Computed values

bare Co(0001), surface Co atom (bonded to 9 Co, and to Cl of the adsorbate; 0.1 Å above the adsorbate-free surface's top heavy atom; one of 6 alike) beside the adsorbed product of the step TiCl3* → TiCl2* + Cl* (earlier: TiCl4 dissociates at its bond to Cl), coverage 1.19 per nm² by PBEsol ΔSCF on r2SCAN+rVV10 geometries (remark: its lab check passed, but had no case like this; its calibration, in a metal, may not carry over; the product may have lower forms; about the mean of a spin-split line) -> Co 2p3/2 core-level binding energy relative to E$_F$ (calibrated against one experimental peak) 778.15 eV